DFT results

Ba₅Os₂O₉Br₂ (space group P6₃/mmc), 189Os nuclear gamma resonance (NGR) spectrum | DFT-r2SCAN | quadrupole coupling eQV_zz at the Os site 2.73 mm/s | EFG tensor eigenvalue V_zz for Os 3.83 ×10²¹ V/m² | osmium electric field gradient (EFG) asymmetry parameter 0.05